Calculations on tetrakis(dimethylamido)zirconium adsorbed on a full inhibitor layer of (dimethylamino)trimethylsilane (bound by SiMe3(NMe2) + H* → SiC3H9* + C2H7N; 2.8 per nm²), less one molecule per cell, on a-SiO2 (4.1 OH/nm²) (1.45 nm² supercell) with transition-state theory on ωB97M-V//r2SCAN+rVV10 (remark: not checked against measurements; one patch of a glass that a learned potential made; the slab has a lower form; with estimated vibrations) yield a Arrhenius activation energy of molecular desorption (250 °C) of 0.73 eV, a log10 of the rate constant of molecular desorption in s⁻¹ (150 °C) of 10.2, a log10 of the rate constant of molecular desorption in s⁻¹ (250 °C) of 11.9 and a log10 of the rate constant of molecular desorption in s⁻¹ (350 °C) of 13.0.
Calculations on tricarbonyl(trimethylenemethane)ruthenium adsorbed on a full inhibitor layer of 1,2,4-triazole (bound by triazole + NH2* → C2H2N3* + NH3; 3.4 per nm²), less one molecule per cell, on amorphous Si3N4 with 4.3 NH2 and 4.3 NH per nm² (1.16 nm² cell) with transition-state theory on rev-vdW-DF2//r2SCAN+rVV10 (remark: not checked against measurements; one patch of a glass that a learned potential made; the slab has a lower form; with estimated vibrations) yield a Arrhenius activation energy of molecular desorption (250 °C) of 0.58 eV, a log10 of the rate constant of molecular desorption in s⁻¹ (150 °C) of 10.6, a log10 of the rate constant of molecular desorption in s⁻¹ (250 °C) of 11.9 and a log10 of the rate constant of molecular desorption in s⁻¹ (350 °C) of 12.8.
With transition-state theory on optB88-vdW//r2SCAN+rVV10, we obtain for trimethylaluminium adsorbed on Ru (0001), bare (1.01 nm² supercell) (remark: not checked against measurements) a Arrhenius activation energy of molecular desorption (250 °C) of 1.63 eV, a log10 of the rate constant of molecular desorption in s⁻¹ (150 °C) of -0.3, a log10 of the rate constant of molecular desorption in s⁻¹ (250 °C) of 3.5, a log10 of the rate constant of molecular desorption in s⁻¹ (350 °C) of 6.0 and a log10 of the rate constant of molecular desorption in s⁻¹ (450 °C) of 7.8.
Calculations on bis(cyclopentadienyl)dimethylhafnium adsorbed on a full inhibitor layer of trimethoxy(propyl)silane (bound by Si(nPr)(OMe)3 → SiC5H13O2* + CH2O* + ½ H2; 2.0 per nm²) on W (110), bare (1.48 nm² supercell) with transition-state theory on rev-vdW-DF2//r2SCAN+rVV10 (remark: not checked against measurements; with estimated vibrations) yield a Arrhenius activation energy of molecular desorption (250 °C) of 0.60 eV, a log10 of the rate constant of molecular desorption in s⁻¹ (150 °C) of 10.6, a log10 of the rate constant of molecular desorption in s⁻¹ (250 °C) of 12.0 and a log10 of the rate constant of molecular desorption in s⁻¹ (350 °C) of 12.9.